DFT results

We ran r2SCAN ΔSCF on r2SCAN+rVV10 geometries on a surface O atom (bonded to H and Si, and to Hf of the adsorbate; level with the adsorbate-free surface's top heavy atom) beside the adsorbed product of the step O-Hf(NEtMe)3* + NH3 → O-Hf(NH2)(NEtMe)2* + HNEtMe (earlier: Hf(NEtMe)4 binds at O-H and loses NEtMe as HNEtMe) on (101) surface of α-cristobalite SiO₂ with a single-silanol density of 4.9 nm⁻² (adsorbed at an areal density of 0.61/nm²) (remark: its lab check passed, but had no case like this; the product may have lower forms) and found that its core-level O 1s binding energy (from the vacuum level of the adsorbate-free surface, calibrated to one measured line) is 538.97 eV, its core-level O 1s binding-energy shift (relative to the substrate's own line) is 0.99 eV, its initial-state part of the O 1s shift (relative to the substrate's own line) is 0.84 eV and its final-state (screening) part of the O 1s shift (relative to the substrate's own line) is 0.15 eV.

When a surface O atom (bonded to H and 2 Al; donating an H bond to O; 2.5 Å below the adsorbate-free surface's top heavy atom) beside intact adsorbed GeCl4 on amorphous Al₂O₃ surface at a coverage of 7.2 OH per nm² (adsorbed at an areal density of 0.90/nm²) is calculated with PBEsol ΔSCF on r2SCAN+rVV10 geometries (remark: its lab check passed, but had no case like this; one small patch, and a learned potential made the glass; the surface is metastable, as it has a lower form; a bond of the surface opens), the core-level O 1s binding energy (from the vacuum level of the adsorbate-free surface, calibrated to one measured line) is 537.54 eV and the core-level O 1s binding-energy shift (relative to the substrate's own line) is 1.50 eV.

When a surface O atom (bonded to H and Hf, and to C of the adsorbate; donating an H bond to O; 0.4 Å below the adsorbate-free surface's top heavy atom) beside intact adsorbed butanal on amorphous HfO2 with 6.7 OH per nm² (coverage 0.84 per nm²) is calculated with HSE06 ΔSCF on r2SCAN+rVV10 geometries (remark: its lab check passed, but had no case like this; one small patch, and a learned potential made the glass; a bond of the surface opens), the core-level O 1s binding energy (from the vacuum level of the adsorbate-free surface, calibrated to one measured line) is 537.54 eV and the core-level O 1s binding-energy shift (relative to the substrate's own line) is 3.19 eV.